First-principles data

- clean β-Ga2O3(010) surface, reaction Ga* + GeCl4(g) → [1 Ge in Ga's place, with 1 Cl adsorbed]* + GaCl3(g) at a top Ga atom (originally bonded to 3 O), 1.37 nm² cell: RPBE//r²SCAN+rVV10 (remark: not checked against measurements; the surface is metastable, as it has a lower form) conversion reaction energy -1.64 eV
- HfZrO4 (P21), Mg on Zr's site, an ordered alloy: DFT-HSE06 (remark: the host's gap may be too narrow) trap level Et − Ev (0/2−) 1.39 eV, trap depth Ec − Et (0/2−) 4.35 eV
- a-In–Ga–Zn–O with cation ratio In:Ga:Zn = 1:3:2, Ga atom (bonded to 4 O; 3.66 Å from the defect) at an O vacancy holding one H (charge -1; as H on metal; the missing O was bonded to 1 In, 1 Ga and 2 Zn; nearest metals Zn at 1.4 Å, Ga at 1.6 Å, Zn at 2.3 Å, In at 2.4 Å and Ga at 3.4 Å): LAK on r²SCAN geometries (remark: such values missed their lab check; a learned potential made the glass; it may ionize in a larger cell; metals trap two of the electrons, and in HSE06 such forms are almost never as stable as charge +1) ⁷¹Ga C_Q 20.3 MHz
- one Mo atom adsorbed on 4% biaxially tensile-strained free-standing pristine monolayer h-BN: RPBE on r²SCAN+rVV10 geometries (remark: not checked against measurements; assumes that the spin changes freely) out-of-plane migration barrier through the layer from the landing site 4.41 eV
- HCOOH* dissociation to HCOO* and H* on the Rh(111) surface at a Cp precoverage of 1.9 nm⁻², 1.57 nm² cell: rev-vdW-DF2 (remark: this method missed its lab check on clean surfaces' barriers) ETS − E(separately adsorbed products) 0.98 eV
- Lu3BC3 (Cmcm, #63), r2SCAN structure, axes a < b < c: PBEsol + Boltzmann transport with a constant mean free path (remark: not checked against measurements) transverse ordinary magnetoresistance Δρ/ρ0 (three-axis mean, B × mean free path = 100 T·nm) 0.92 %, transverse ordinary magnetoresistance Δρ/ρ0 (three-axis mean, B × mean free path = 1000 T·nm) 33 %, relative resistivity change from orbital motion in a longitudinal magnetic field, averaged over three axes at Bℓ = 100 T nm 0.18 %, relative resistivity change from orbital motion in a longitudinal magnetic field, averaged over three axes at Bℓ = 1000 T nm 3.0 %
- t-Hf0.5Zr0.5O2:Y (P42/nmc) with 6.25% Y on the cation sublattice and 1.56% charge-compensating V_O on the O sublattice, stress-free, one quasi-random Hf15Zr15Y2O63 cell: DFT (LDA) (remark: the same calculation in r2SCAN+rVV10 missed its lab check) ⟨ε^S⟩, static relative permittivity 38.3, lowest principal clamped static permittivity ε^S 23.0, intermediate principal static dielectric constant at constant strain 42.8, largest eigenvalue of the static dielectric tensor at fixed strain 49.3
- amorphous Si3N4, surface groups: 4.3 NH2/nm² + 4.3 NH/nm², dicarbonyl(cyclopentadienyl)(ethyl)ruthenium adsorbed on a full inhibitor layer of acetylacetone (enol) (bound by Hacac + NH2* → C5H7O2* + NH3; 3.4 per nm²), less one molecule per cell,, 1.16 nm² cell: HSE06-D3(BJ)//r²SCAN+rVV10 (remark: not checked against measurements; one patch of a glass that a learned potential made; the slab has a lower form) adsorption energy of the intact molecule, negative when bound -0.79 eV
- MgZn2-type Re2Lu, r2SCAN structure: r²SCAN with spin–orbit coupling + Boltzmann transport with a constant relaxation time (remark: the same calculation in r2SCAN missed its lab check on Hall coefficients for a constant mean free path; the mean Hall coefficient's sign depends on the scattering that is assumed) ordinary Hall effect (OHE) coefficient in a weak a-axis magnetic field at 295 K (negative for electrons) 2.11 ×10⁻¹⁰ m³/C, weak-field ordinary Hall constant at 295 K for a c-axis field (positive if hole-like) 6.28 ×10⁻¹⁰ m³/C, ordinary Hall coefficient R0 in the weak-field limit at 295 K, averaged over directions (negative for electron-like carriers) 3.50 ×10⁻¹⁰ m³/C
- pristine W(110), reaction Mo(NMe2)4 → C8H23MoN4* + H* (by C-H scission; Mo(NMe2)4 = tetrakis(dimethylamido)molybdenum), 1.13 nm² cell: RPBE//r²SCAN+rVV10 (remark: not checked against measurements; other bonds change too) reaction energy from the separated reactants to the adsorbed products -1.70 eV
- H3PO4-assisted hydrolysis of the Si–O bond in Si(OH)3-OGa(OH)2(H2O) (gallium silicate cluster model) in aqueous solution, 3 further explicit waters, etchant at 1 mol/L, associative path: ωB97M-V/C-PCM//B3LYP-D4 (remark: this method missed its lab check; in ωB97M-V/SMD it lies below a neighboring minimum, so is no barrier from that side; includes the metal's uptake of water; the metal may hold too few waters; forms with a further bridge, which can be much lower, were left out) G(TS1) − G(separated reactants) for Si–O formation at 25 °C 49.8 kJ mol⁻¹
- SiF3N(CH3)2* → SiF2N(CH3)2* + F* on the Si-terminated CoSi2(111) surface: RPBE//rev-vdW-DF2 (remark: the saddle is mainly another motion than the bond's breaking) TS energy vs. gas-phase reactant 1.16 eV